{"formula": "bond-breaking step that turns adsorbed CH3CO into adsorbed CH3C plus oxygen adatom on Co/Si-terminated CoSi2(110)", "xc": "rev-vdW-DF2", "remark": "this method missed its lab check", "Ea from the adsorbed reactant [eV]": 0.56}
{"formula": "Si", "case": "zirconium interstitial (Zr_{i}), charge 0, spin 1, about C3v symmetry, nucleus: Si with 4 Si at 2.34 to 2.47 Å and 1 Zr at 2.78 Å, 2.78 Å from the atom with the most spin, mean of 3 alike", "xc": "r2SCAN on HSE06 geometries", "remark": "the ground state is unsure; not fully relaxed; the isotropic part lacks core polarization", "isotropic part of the ²⁹Si hyperfine tensor [MHz]": -5.42, "anisotropic HF interaction constant b for ²⁹Si (defined by A∥ = a + 2b) [MHz]": -6.17}
{"formula": "first intermediate in the aqueous cleavage of the Si-N bond of Si(NH2)2-NH in the ring Si(NH2)2NH(SiH2NH) (a cluster model of silicon nitride) by water", "case": "3 further explicit waters, in pure water, associative path; at this point: adduct", "xc": "ωB97M-V/SMD//B3LYP-D4", "bond order (Wiberg) of the Si–N linkage to the departing fragment": 0.57, "IAO atomic charge at the Si centre [e]": 1.71, "IAO charge q(N) of the leaving atom [e]": -1.17, "WBI of the newly formed Si–O bond": 0.70}
{"formula": "amorphous InGaZnO4 (cooled at 270 K/ps)", "case": "Zn atom (bonded to 4 O at 1.86 to 2.34 Å), defect-free, quenched sample 8", "xc": "LAK on r2SCAN geometries", "remark": "such values missed their lab check; a learned potential made the glass", "⁶⁷Zn C_Q [MHz]": 43.9}